Simulation summary

- cubic TaMnFe₄ (space group F-43m, No. 216): DFT (r2SCAN) plasma frequency 3.36 eV, rms Fermi velocity 3.47 ×10⁵ m/s, resistivity times mean free path 16.9 ×10⁻¹⁶ Ω m², spin polarisation of current 23 %
- tetragonal FrInH₄ (space group I4₁/amd, No. 141): hybrid DFT (HSE06) calculated band gap 5.05 eV
- Ni9IrZn2 (space group P4/mmm): DFT (r2SCAN) bulk modulus 205 GPa
- Np2N (space group P-3m1): DFT (r2SCAN) colour CIELAB (L*) 76, colour CIELAB (a*) 0.00, colour CIELAB (b*) 1, colour CIELAB (C*) 1
- orthorhombic KAuThSe₃ (space group Cmcm, No. 63): r²SCAN+rVV10 hole mass (along a) 0.36 m_e, hole mass (along c) 1.4 m_e, hole mass (along b) 25 m_e
- hexagonal Zr₂Mn₃Sn (space group P6₃/mmc, No. 194): DFT (r2SCAN) electrons per atom (filled shells, Zr 4d) 3.2, band centre from the Fermi level (filled shells, Zr 4d) -1.64 eV, electrons per atom (filled shells, Mn 3d) 5.6, band centre from the Fermi level (filled shells, Mn 3d) -2.63 eV, electrons per atom (filled shells, Sn 5s) 1.4, band centre from the Fermi level (filled shells, Sn 5s) -8.42 eV
- monoclinic Ba₆BiP₃ (space group P2₁/m, No. 11): r²SCAN+rVV10 electrons per atom (filled shells, Ba 5p) 6.0, band centre from the valence band top (filled shells, Ba 5p) -13.59 eV, electrons per atom (filled shells, Bi 6s) 1.8, band centre from the valence band top (filled shells, Bi 6s) -9.53 eV, electrons per atom (filled shells, Bi 6p) 4.9, band centre from the valence band top (filled shells, Bi 6p) -1.01 eV
- rhombohedral Ba₂ScTaS₆ (space group R-3m, No. 166): DFT (r2SCAN) distance to the next valence band 0.09 eV
- tetragonal LaNiSb (space group I4₁md, No. 109): DFT (r2SCAN) interband ε2 (3 eV) 9.7, interband ε2 (5 eV) 10
- tetragonal LaScZn₂ (space group P4/mmm, No. 123): DFT (r2SCAN) mean spins with what they induce (La) 0.50 μB
- monoclinic Ni₃Ir₈ (space group C2/m, No. 12): DFT (r2SCAN) sizes of spin moments (with spin-orbit coupling, Ni) 0.56 μB, sizes of spin moments (with spin-orbit coupling, Ir) 0.13 μB, net spin moment (with spin-orbit coupling) 2.57 μB per formula unit
- LaZnB5O10 (space group P21/c): DFT (r2SCAN) bulk over shear modulus 2.17, longitudinal sound speed 7.70 km/s, transverse sound speed 4.12 km/s, mean sound speed 4.60 km/s, Debye temperature 650 K, minimum lattice thermal conductivity 2.0 W/(m K)